Calculated properties

the pre-reaction complex of the gas-phase protolysis NbCl₅ + H₂O₂ → Nb(OOH)Cl₄ + HCl (singlet state) was studied in r2SCAN-D4//ωB97X-D3(BJ) (remark: not checked against measurements), where its enthalpy change from the free reactants at 298 K equals -62.8 kJ mol⁻¹.
Within PW6B95-D3(BJ)//ωB97X-D3(BJ), the post-reaction complex for the gas-phase ligand metathesis AlF₃ + Al(C₂H₅)₃ → Al(C₂H₅)F₂ + Al(C₂H₅)₂F (singlet state) (remark: not checked against measurements) is found to have an enthalpy change from the free reactants at 298 K of -232.2 kJ mol⁻¹.
the gas-phase encounter complex of Si(OCH₃)₃(CH₂CH₂CH₃) and C₆H₅OH leading to Si(OCH₃)₂(OC₆H₅)(CH₂CH₂CH₃) and CH₃OH (singlet; second reactant: a molecular model of a phenolic hydroxyl; surface modeled: an oxidised carbon mask, or a resist) was studied in ωB97M-V//ωB97X-D3(BJ) (remark: not checked against measurements), where its enthalpy change from the free reactants at 298 K equals -39.8 kJ mol⁻¹.
Within PW6B95-D3(BJ)//ωB97X-D3(BJ), the product complex of the gas-phase ligand exchange SiH2Cl2 + Al(N(CH3)2)3 → SiHCl2N(CH3)2 + AlH(N(CH3)2)2 (singlet state) (remark: not checked against measurements) is found to have an enthalpy change from the free reactants at 298 K of -91.5 kJ mol⁻¹.
the product complex for the gas-phase abstraction reaction WF₆ + SiCl₃ → WF₅ + SiCl₃F (spin doublet) was studied in ωB97M-V//ωB97X-D3(BJ) (remark: not checked against measurements; strong spin-orbit coupling is left out), where its enthalpy change from the free reactants at 298 K equals -197.4 kJ mol⁻¹.
Within ωB97M-V//ωB97X-D3(BJ), the reactant complex of the gas-phase abstraction CuCl + SiH3 → Cu + SiH3Cl (spin doublet) (remark: not checked against measurements) is found to have an enthalpy change from the free reactants at 298 K of -113.7 kJ mol⁻¹.
an intermediate complex in the ligand exchange TaF₅ + BCl₃ → TaClF₄ + BCl₂F in the gas phase (in the singlet state, with the new bonds and those yet to be cleaved) was studied in PW6B95-D3(BJ)//ωB97X-D3(BJ) (remark: not checked against measurements), where its enthalpy change from the free reactants at 298 K equals -24.4 kJ mol⁻¹.
Within r2SCAN-D4//ωB97X-D3(BJ), the post-reactive complex in the gas-phase reaction of Ir(CH₂CHCH₂)(CO)₃ with CH₃OH to give Ir(CH₃O)(CO)₃ and CH₃CHCH₂ (singlet state) (remark: not checked against measurements) is found to have an enthalpy change from the free reactants at 298 K of -22.8 kJ mol⁻¹.